DFT results

formula  system  method  remark  quadrupole coupling C_Q of ¹¹⁵In [MHz]  field-gradient asymmetry η
low-density a-InGaZnO₄ (ρ = 4.75 g/cm³)  In atom (with a share of the trapped electrons; neighbours O at 2.14, 2.14 and 2.18 Å; nearest metal In at 2.96 Å; 1.87 Å from the defect) at an O vacancy (charge 0; the missing O was bonded to 3 In; nearest metals In at 1.9 Å, In at 2.0 Å, In at 3.0 Å, Zn at 3.3 Å and In at 3.6 Å)  HSE06 on r2SCAN geometries  such values missed their lab check, which had only other elements; a learned potential made the glass  129  0.74